Calculated properties

An In atom (with a share of the trapped electrons; neighbours O at 2.13, 2.15, 2.25 and 2.33 Å; nearest metal In at 2.96 Å; 1.65 Å from the defect) at an O vacancy (charge 0; the missing O was bonded to 3 In; nearest metals In at 1.7 Å, In at 1.9 Å, In at 2.0 Å, Zn at 3.1 Å and Zn at 3.4 Å) in amorphous InGaZnO4 with a low mass density of 4.75 g cm⁻³ was studied in DFT-r2SCAN (remark: a learned potential made the glass), where its defect-induced increase in the s-electron population of the atom's sphere equals 0.11.